DFT results

We ran RPBE on Al₂Ga₂InAs₅ (space group Imm2) and found that its electron effective mass is 0.08 m_0.

When SrBaF₄ (space group R3̄m) is calculated with PBEsol, the electron effective mass is 0.49 m_0.

We ran LDA on ZnCdMgO₃ (space group Cm) and found that its electron effective mass is 0.18 m_0.

When Na6BiSbO8 (space group P2) is calculated with LAK, the electron effective mass is 0.47 m_0.

We ran PBEsol on AlIn₂Sc₃N₆ (space group C2/m) and found that its electron effective mass is 0.52 m_0.

When GeAsSe (space group Pnna) is calculated with PBE+D3(BJ), the electron effective mass is 0.42 m_0.

When an atomically thin sheet of BiSb₅Se₂Te₇ (space group Cm) (2 ML) is calculated with r2SCAN+D3(BJ), the electron effective mass is 0.12 m_0.

We ran LDA on an atomically thin sheet of α-germanium monosulfide (number of layers: 1) and found that its electron effective mass is 0.26 m_0.

When MoRb₄SeS₃ (space group R3m) is calculated with PBE (remark: doubtful), the electron effective mass is 1.00 m_0.

We ran PBEsol on SnGeSi₂O₈ (space group Immm) and found that its electron effective mass is 0.31 m_0.

We ran r2SCAN+D3(BJ) on an atomically thin sheet of BiAgOCl₂ (space group Cmcm) (2 ML) (remark: doubtful: the cells may differ in a second way, such as a distortion that only some of them made, so their differences needn't come from the stated change) and found that its electron effective mass is 0.54 m_0.

We ran LDA on WTeMo₂O₁₂ (space group Imm2) (remark: doubtful) and found that its electron effective mass is 0.54 m_0.

When SnGeSi₄O₁₂ (space group C2) is calculated with PBE, the electron effective mass is 0.63 m_0.

When Sn₃Si₂GeO₁₂ (space group P2) is calculated with PBE, the electron effective mass is 0.50 m_0.

When CaMgRh4O8 (space group F-43m) is calculated with LDA, the electron effective mass is 0.70 m_0.

When AlGa₂PAs₂ (space group I4̄m2) is calculated with PBEsol, the electron effective mass is 0.08 m_0.

When Cr₄CdMgSe₈ (space group F4̄3m) is calculated with PBE (remark: doubtful), the electron effective mass is 0.48 m_0.

When Li2TaNbO6 (space group C2) is calculated with PBEsol, the electron effective mass is 1.67 m_0.

When MoCrBiAgO₈ (space group I4̄) is calculated with r2SCAN, the electron effective mass is 1.75 m_0.

We ran LDA on Al₂In₂As₂SbP (space group Pm) and found that its electron effective mass is 0.07 m_0.

We ran LDA+U on GeTiO₄ (space group P312) and found that its electron effective mass is 2.10 m_0.

When an atomically thin sheet of indium monosulfide (InS) (space group P6₃/mmc) (number of layers: 1) is calculated with LDA, the electron effective mass is 0.23 m_0.

When Al6As5P (space group Cm) is calculated with PBEsol (remark: doubtful), the electron effective mass is 0.31 m_0.

We ran PBEsol on TiZrPbSrO₆ (space group Pm) (remark: doubtful) and found that its electron effective mass is 0.93 m_0.

When cubic indium zinc sulfide (space group Fd3̄m) is calculated with SCAN, the electron effective mass is 0.14 m_0.

When Se₂S (space group C2) is calculated with PBE+D3(BJ), the electron effective mass is 0.21 m_0.

When GaInSSe (space group P3̄m1) is calculated with r2SCAN+rVV10, the electron effective mass is 0.15 m_0.

When InBGaAl₂P₅ (space group R3m) is calculated with r2SCAN+rVV10, the electron effective mass is 0.21 m_0.

We ran revPBE+D3(BJ) on Al₂GaIn₃As₆ (space group Pm) and found that its electron effective mass is 0.03 m_0.

We ran PBE on Ti₂ZrSi₃O₁₂ (space group P1) (remark: doubtful) and found that its electron effective mass is 6.88 m_0.

We ran LDA on an atomically thin sheet of diarsenic trisulfide (As₂S₃) and found that its electron effective mass is 0.87 m_0.

When 3R-WS2 (space group R3m) is calculated with GLLB-SC, the electron effective mass is 0.54 m_0.